First-principles data

| crystal | symmetry | system | method | result |
|---|---|---|---|---|
| beta-bismuth tantalate | - | (0 1 0)-oriented surface | DFT (r2SCAN) | ionization potential 5.80 eV |
| Na2Ga7Ge | P-4m2 | - | r²SCAN+rVV10 | E_form -0.14 eV per atom |
| Zr6AuIn | Pm-3 | (2 2 1)-oriented surface | DFT (r2SCAN) | electron work function 3.59 eV |
| InAsSe3 | Cmc21 | - | r²SCAN+rVV10 | mass density 5.74 g/cc; ΔE vs. competing phases 4 meV per atom; E_coh 3.16 eV per atom |
| Sc3Co4P4 | Immm | - | DFT (r2SCAN) | E_form -1.06 eV per atom |
| Ti3Rh2Cd3 | P4/mmm | (0 0 1)-oriented surface, slab: large | RPBE | E_ads of CO (RPBE) -0.097 eV |
| CuHg2InSe4 | Cm | Na at an interstitial site (Na_i) | the study of a defect (r²SCAN+rVV10, against HSE06's band edges) | defect formation energy E_f (EF at midgap, most favorable chemical potentials) 0.27 eV; ΔEf of the interstitial (EF at mid-gap, μ of the pure element) -1.63 eV |
| GaTe (gallium telluride) | R3m | (0001)-oriented surface | r²SCAN+rVV10 | surface energy per unit area 0.12 J m⁻² |